First-principles data

bond scission of adsorbed CFO that gives CO* and F* on iridium (100) | optB88-vdW//rev-vdW-DF2 (remark: not checked against measurements) | energy change of the surface reaction, each species adsorbed on its own -0.81 eV
surface decomposition of AlCl2I* to AlCl2* + I* on the Al termination of NiAl(100) | rev-vdW-DF2 (remark: this method missed its lab check) | ETS − EIS, with the adsorbed reactant as initial state 0.17 eV | apparent activation energy relative to the gas-phase reactant -2.73 eV